Simulation summary

compound & symmetry & method & volume [Å³/atom] \\
\hline
GaBNP & Pmm2 & rev-vdW-DF2 & 16.5 \\
PbZnO$_{2}$ & Pmma & rVV10 & 18.3 \\